Simulation summary

We ran DFT-r2SCAN on EuCuGa2 [Cmcm, No. 63] and found that its formation energy per atom is -0.47 eV atom⁻¹.
We ran SevenNet-l3i5 (machine-learned potential) on SrCaSe2S2 [Pnc2, No. 30] and found that its formation energy per atom is -1.33 eV atom⁻¹.
We ran DFT-PBEsol on AgCu5 [Amm2, No. 38] and found that its formation energy per atom is 0.08 eV atom⁻¹.
When a two-dimensional (2D) nanosheet of Sn3S4Se2 [C2/m, No. 12] (1 ML) is calculated with rev-vdW-DF2, the formation energy per atom is -0.38 eV atom⁻¹.
When Sc6Fe3Zn3BC2 [C2/m] is calculated with GAM (remark: doubtful: it includes the strain energy of another functional's geometry), the formation energy per atom is 0.08 eV atom⁻¹.
We ran r2SCAN+rVV10 on a two-dimensional (2D) nanosheet of CdMn2Br6 [C2/m, No. 12] (1 ML) and found that its formation energy per atom is -1.31 eV atom⁻¹.
When Hf2CrN3 [Immm, No. 71] is calculated with DFT-PBEsol, the formation energy per atom is -1.41 eV atom⁻¹.
We ran DFT-r2SCAN on Ti9Zn3C2N [P-3m1] and found that its formation energy per atom is -0.73 eV atom⁻¹.
We ran MACE-MPA-0 (machine-learned potential) on Ti2GeO6 [C2/c, No. 15] and found that its formation energy per atom is -2.71 eV atom⁻¹.
We ran DFT-r2SCAN on Hf4Ta4Ga3Si [P2, No. 3] and found that its formation energy per atom is -0.48 eV atom⁻¹.
We ran AM05 on Bi4Se3O4 [Amm2, No. 38] (remark: doubtful: it includes the strain energy of another functional's geometry) and found that its formation energy per atom is -0.83 eV atom⁻¹.
We ran PET-OMat-S (machine-learned potential) on CoPt2Rh12 [I4/m, No. 87] and found that its formation energy per atom is 0.00 eV atom⁻¹.
When Ti3Ni2Pt2Bi4 [C2, No. 5] is calculated with LAK (remark: doubtful: it includes the strain energy of another functional's geometry), the formation energy per atom is -0.29 eV atom⁻¹.
When YZn4Ga2 [Cmmm, No. 65] is calculated with r2SCAN-L (remark: doubtful: it includes the strain energy of another functional's geometry), the formation energy per atom is -0.30 eV atom⁻¹.
When Pt6Ni5Zn [Immm, No. 71] is calculated with PET-OMat-S (machine-learned potential), the formation energy per atom is -0.17 eV atom⁻¹.
When CsNaPtAs2 [Cmcm, No. 63] is calculated with r2SCAN+D3(BJ) (remark: doubtful: it includes the strain energy of another functional's geometry), the formation energy per atom is -0.59 eV atom⁻¹.